With ωB97M-V//r²SCAN+rVV10, we obtain for (tert-butyl)phosphine adsorbed on amorphous Si2N2O with surface coverages of 1.7 nm⁻² for NH2, 3.4 nm⁻² for OH and 3.4 nm⁻² for NH (cell footprint 1.18 nm²) (remark: not checked against measurements; one patch of a glass that a learned potential made; the slab has a lower form) an E_ads of the molecule (negative = bound) of -0.58 eV.